DFT results

LAK on r2SCAN geometries run on amorphous Ga-Zn oxide (Ga:Zn = 1:1), H atom (neighbours Zn at 2.08 Å (which has 3 O); nearest O at 2.37 and 2.62 Å; H at 0.764 Å) at an O vacancy holding two H (charge +1; as H2; the missing O was bonded to 2 Ga and 2 Zn; nearest metals Ga at 1.9 Å, Zn at 2.4 Å, Zn at 3.0 Å, Zn at 3.0 Å and Ga at 3.1 Å) (remark: a learned potential made the glass; this form is never the stable one in HSE06) finished: s-channel spin population in the atom's projector augmented-wave sphere = 0.014 electrons
optB88-vdW//rev-vdW-DF2 run on CH3CH2CH2CH2* → CH3CH2CHCH2* + H* on Ru(0001) (remark: the same calculation in rev-vdW-DF2 missed its lab check) finished: transition-state energy relative to the adsorbed reactant = 0.23 eV
r2SCAN+rVV10 run on wurtzite-structure GaN with 25% of its cation sites occupied by Dy, stress-free, one quasi-random Ga36Dy12N48 cell, single domain (remark: not checked against measurements) finished: piezoelectric stress coefficient e33 = 1.52 C/m², piezoelectric stress coefficient e31 = -0.61 C/m², piezoelectric stress coefficient e15 = -0.34 C/m², e31,f piezoelectric coefficient of a substrate-clamped film = -1.31 C/m²
transition-state theory on RPBE//r2SCAN+rVV10 run on Si(100)-(2×1) passivated with one Cl per dimer atom (two per dimer), etch step (*Si)2(*SiCl)SiCl + HCl(g) → (*Si)(*SiCl)SiCl2 + *SiH (HCl breaking the Si-Si back bond), 1.18 nm² cell (remark: r2SCAN+rVV10 missed its lab check on barriers) finished: log10 r (r in s⁻¹ per free site) from the gas phase at 1 Torr, 25 °C = -35.2, log10 r (r in s⁻¹ per free site) from the gas phase at 1 Torr, 250 °C = -18.9, log10 r (r in s⁻¹ per free site) from the gas phase at 1 Torr, 600 °C = -10.1
RPBE on r2SCAN geometries run on Al (space group Fm-3m), Te on Al's site at the top of the slip by 1/6[11-2] on (111) (remark: not checked against measurements) finished: segregation energy at the site closest to the fault plane (negative = bound) = -0.231 eV
HSE06 on r2SCAN+rVV10 geometries run on cerium-doped Hf0.5Zr0.5O2 in the polar Pca2_1 phase, Ce on 3.12% of cation sites, stress-free, one quasi-random Zr16Hf15CeO64 cell, uniform polarization reversal with oxygen crossing the cation planes, through Pbcm finished: computed E_gap (at the transition state) = 4.03 eV
r2SCAN+rVV10 run on one H2 molecule on free-standing monolayer h-BN with a divacancy (remark: r2SCAN+rVV10 missed its lab check on the few such cases measured; bonds of the sheet break open; one such state, which may not be the lowest) finished: energy relative to the free gas (dissociated and chemisorbed) = -4.22 eV
r2SCAN with spin–orbit coupling run on LaAl (space group Cmcm), r2SCAN structure, axes c < b < a finished: product of bulk resistivity and electron mean free path for current along a, with constant mean free path = 56.0 ×10⁻¹⁶ Ω m², ρλ along the b axis at constant λ = 37.0 ×10⁻¹⁶ Ω m², c-axis ρ₀λ figure of merit in the constant-mean-free-path approximation = 26.2 ×10⁻¹⁶ Ω m², constant-mean-free-path ρλ (harmonic mean over the three principal axes) = 36.1 ×10⁻¹⁶ Ω m²